crystal; symmetry; system; functional; remark; result
Hf2RuN; Immm; -; DFT (r2SCAN); without LO-TO splitting; ω_max(Γ) 675 cm^-1
SrZnSeO5; C2/c; -; PET-OMat-S (machine-learned potential); without LO-TO splitting; ω_max(Γ) 662 cm^-1
Sr2NiCu; Amm2, orthorhombic; -; DFT-PBEsol; -; cell volume per atom 26 Å³/atom
Hf2GeN4; I-42d; -1.2% uniaxial strain along [001]; hybrid DFT (HSE06); -; calculated energy gap 2.7 eV
Ba2Nb2O7; C2/m, monoclinic; at 8 GPa; hybrid DFT (HSE06); -; cell volume per atom 15 Å³/atom
Fr2K3I2Br3; C2/m, monoclinic; -; hybrid DFT (HSE06); without LO-TO splitting; ω_max(Γ) 143 cm^-1
LaTaC2; R-3m, rhombohedral; -; DFT-PBEsol; -; calculated energy gap 0.0 eV
Ir3Si; I4/mcm, tetragonal; -; DFT-PBEsol; without LO-TO splitting; ω_max(Γ) 436 cm^-1
Ag2ZnPbTe4; I-4, tetragonal; -; SevenNet-0 (machine-learned potential); -; B0 34 GPa
TiHfCu2Ge4; P4mm, tetragonal; on the lattice of TiTaCu2Ge4; DFT (r2SCAN); -; mean density of states in a window of roughly ±0.2 eV centred on EF 0.415 states/eV per atom
LiSi2P3; Imm2, orthorhombic; -; SCAN+rVV10; -; E_f -0.4 eV atom⁻¹
Hf6CNO; P312, trigonal; -4.5% uniaxial strain along [1-100]; DFT (r2SCAN); without LO-TO splitting; ω_max(Γ) 624 cm^-1